DFT results

r2SCAN meta-GGA gives In5RhSc (space group P4/mmm) a formation energy of -0.46 eV/atom.
RPA@r²SCAN predicts that Sc2InS (space group R3m) has a formation energy of -1.25 eV/atom.
HSE06 hybrid DFT predicts that AgIn5SeS7 (space group R3m) has a formation energy of -0.63 eV/atom.
SevenNet-0 (machine-learned potential) predicts that GaMnIrFe (space group F-43m) has a formation energy of -0.23 eV/atom.
SevenNet-0 (machine-learned potential) predicts that LaCsSi2O6 (space group P4/mmm) has a formation energy of -2.33 eV/atom.
r²SCAN-L predicts that NiSr3Sb2O9 (space group P-3m1) (remark: doubtful: it includes the strain energy of another functional's geometry) has a formation energy of -2.18 eV/atom.
SevenNet-l3i5 (machine-learned potential) predicts that Ag2AsOF5 (space group Imm2) has a formation energy of -1.51 eV/atom.
TPSS gives NbAsP (space group P2/c) (remark: doubtful: it includes the strain energy of another functional's geometry) a formation energy of -0.64 eV/atom.